HSE06 ΔSCF on r2SCAN+rVV10 geometries run on bare Ge(100) slab with p(2×2) dimer buckling, surface Ge atom (bonded to 3 Ge, and to Si of the adsorbate; 0.4 Å below the adsorbate-free surface's top heavy atom) beside reacted SiH2Cl2 (split into ClH2Si (on Ge) and Cl (on Ge)), coverage 0.78 × 10¹⁴ cm⁻² (remark: its lab check passed, but had no case like this; a 3p hole stands in for the 3d one; other products may be lower) finished: Ge 3d5/2 BE (vs. E_vac of the adsorbate-free surface, one-point calibration to experiment) = 33.92 eV, Ge 3d5/2 chemical shift referenced to the substrate's own Ge 3d5/2 line = 0.09 eV